Simulation summary

Formula & Space group & System & Functional & Remark & Result \\
\hline
bare Mo(110) & - & band of the scissor of CH2 bonded to C and two Mo (one mode per cell) at the reacting site after the step Et* → CH2=CH2* + H* (earlier: Et is adsorbed alone), 1.1 nm² cell & rev-vdW-DF2 & not checked against measurements; the product may have lower forms & IR intensity per cell with the field normal to the surface 2.1 km/mol \\
4H-SiC & - & Al–vacancy defect pair (Al$_\text{Si}$–V$_\text{Si}$), Si(h) and Si(k) sites, total magnetization 3 μ_B (q = -2) and 2 μ_B (q = -3) & HISS & the spin is unsure; the pair isn't bound at some charges; such barriers missed their lab check, and real ones can be far lower & E$_b$ (Marcus), electron capture, q = -2 0.03 eV \\
silicon dangling bond back-bonded to three silicon atoms near the interface of SiO$_2$ with Si(001) & - & 0.7 Å into the Si from interface 2, total charge -1, reaction: Si-H + H in a bond of the channel → bare Si + H2 & HISS + transition-state theory with a kT/h prefactor & one path at one site in one model; the bonds that change differ from those named; the same calculation in HSE06 missed its lab check & lg(k$_f$/s⁻¹), ZPE-corrected, at 125 °C 1.2; lg(k$_f$/s⁻¹), ZPE-corrected, at 400 °C 6.2; log10 of the ZPE-corrected reverse rate constant in s⁻¹ at 125 °C -1.1; log10 of the ZPE-corrected reverse rate constant in s⁻¹ at 400 °C 4.9 \\
first transition state in the aqueous oxidation of the Si-H bond of Si(SiH3)F2-H (a cluster model of silicon) by H2O2 with F⁻ & - & 3 further explicit waters, etchant at 1 mol/L, its parts already together, multistep oxidation; at this point: Si-O forms and H transfer & ωB97M-V/SMD//B3LYP-D4 & - & Si–H(leaving group) Wiberg bond index 0.87; central Si atomic charge (IAO) 1.31 e; leaving H atom charge (IAO) -0.19 e; Wiberg bond order (WBO) of the forming silicon–oxygen bond 0.22 \\
the reaction AlCl3* → AlCl2* + Cl* on Al/Sc-terminated Al3Sc(111) precovered with 2.5 Me-amd per nm² & - & 2.03 nm² cell, Me-amd: N,N'-dimethylacetamidinate & harmonic transition-state theory on RPBE//rev-vdW-DF2 & the layer rearranges into a higher form than its reference, and a lower one may exist; the saddle has no imaginary mode on a rigid slab; may be too fast, as any rise to the separated fragments isn't counted; the reactant is unbound in this method, so this means little & log10 k$_{fwd}$ (s⁻¹) at 200 °C 13.0; log10 k$_{fwd}$ (s⁻¹) at 300 °C 13.1; log10 k$_{fwd}$ (s⁻¹) at 400 °C 13.1 \\
InGaZnO$_4$ with an amorphous structure & - & reaction Ga-O + NH3 → Ga-NH2 + H-O of one molecule with one Ga-O bond, attack on the Ga of one GaO5 unit, at a 1.85 Å bond selected for a low-lying product, leaving O shared by 1 Ga and 2 In at 97° and 150° to that bond & r2SCAN+rVV10 & this method missed its lab check on reaction energies; a learned potential made the glass; other bonds change too; the search is unsure in glasses with a metal; the attacked bond doesn't fully break; includes a lasting rearrangement of the glass & reaction free energy ΔG (T = 25 °C, p = 1 bar for each gas) 0.37 eV; reaction free energy ΔG (T = 400 °C, p = 1 bar for each gas) 1.02 eV; reaction free energy ΔG (T = 900 °C, p = 1 bar for each gas) 1.84 eV \\
amorphous Ga-Zn-O with Ga:Zn = 1:2 & - & O atom (neighbours Zn at 1.91 Å (which has 4 O), Zn at 1.96 Å (5 O), Zn at 1.99 Å (5 O), Zn at 2.00 Å (5 O)), no defects, quench #3, broadening = 1 eV, energy calibrated to expt. ZnO peak & r2SCAN with half a core hole & not checked against measurements; a learned potential made the glass & O K-edge σ$_{abs}$ at peak 1 of 3 1.19 Mb; O K-edge XANES peak height (absolute cross section, 2nd of 3 peaks) 0.57 Mb; O K-edge XAS peak height (absolute cross section, 3rd of 3 peaks) 0.66 Mb \\
amorphous Ga-Zn oxide (Ga:Zn = 2:1) & - & O atom (bonded to 2 Ga and 1 Zn; 2.81 Å from the defect) at an O vacancy (charge +2; the missing O was bonded to 3 Ga; nearest metals Ga at 2.3 Å, Ga at 2.4 Å, Ga at 2.7 Å, Zn at 2.9 Å and Ga at 3.1 Å) & DFT-r2SCAN & such values missed their lab check; a learned potential made the glass; includes a lasting rearrangement of the glass; the sign means little, as η is near 1 & electric quadrupole coupling constant C_Q of the O-17 nucleus -3.37 MHz; quadrupolar asymmetry parameter η$_Q$ 1 \\
In-Ga-Zn oxide (amorphous, 3:2:1 metal atomic ratio) & - & Zn atom (bonded to 5 O at 1.99 to 2.21 Å), sample 8, generated by quenching, no defect introduced & HSE06 on r2SCAN geometries & such values missed their lab check; a learned potential made the glass & ⁶⁷Zn quadrupolar coupling constant C_Q 10.7 MHz \\
clean Ru(0001) + 1.3 O/nm² & - & recoil ejection of O from the surface, outward normal impulse on an outermost oxygen atom bound to the surface via 3 ruthenium neighbors, 0.76 nm² simulation cell at 0 K & r2SCAN molecular dynamics & this method missed its lab check on differences between elements' cohesive energies & threshold recoil energy 6.36 eV; threshold recoil energy normalized to the frozen-atom removal energy 1.03 \\
bare θ-TaN(0001), ending in Ta & - & surface Ta atom (bonded to H and 3 N; level with the adsorbate-free surface's top heavy atom; one of 2 alike) beside reacted hexafluoroacetylacetone (enol) (split into C5HF6O2 (on Ta) and H (on Ta)), coverage 1.12 per nm² & RPBE ΔSCF on r2SCAN+rVV10 geometries & its lab check passed, but had no case like this; the surface is metastable, as it has a lower form; other products may be lower & tantalum 4f7/2 core-electron binding energy shift (ΔCEBE) from the same level in the substrate -0.62 eV \\
monoclinic ZrO$_2$ & P2$_1$/c, monoclinic & Cl–Si defect pair (Cl$_\text{O}$–Si$_\text{Zr}$), net charge -1, at the O lattice position having 3 Zr atoms 2.05 to 2.16 Å away & DFT-r2SCAN & - & Bader effective charge of an individual O atom at a distance of 3.1 Å from the defect center -1.50 e; Bader effective charge of an individual O atom at a distance of 3.2 Å from the defect center -1.28 e; Bader effective charge of an individual Zr atom at a distance of 3.4 Å from the defect center 2.60 e; Bader effective charge of an individual Zr atom at a distance of 3.5 Å from the defect center 2.66 e; Bader effective charge of an individual O atom at a distance of 3.5 Å from the defect center -1.30 e; Bader effective charge of an individual Zr atom at a distance of 3.6 Å from the defect center 2.63 e \\